Simulation summary

Calculations on Ag2FeO2 in P-3m1 with r²SCAN yield a density of 7.55 g/cm³, an energy above competing phases of 27 meV/atom, a cohesive energy of 4.09 eV/atom and a states at Fermi level of 0.23 per eV per atom.

With r²SCAN+rVV10, we obtain for Ca1 P2 Se6 V1 in P-31c a density of 4.24 g/cm³, an energy above competing phases of 38 meV/atom and a cohesive energy of 3.84 eV/atom.